First-principles data

## triclinic Bi16CrO56Sn15 (space group #2)
DFT-r2SCAN results
ΔE_f: -1.62 eV per atom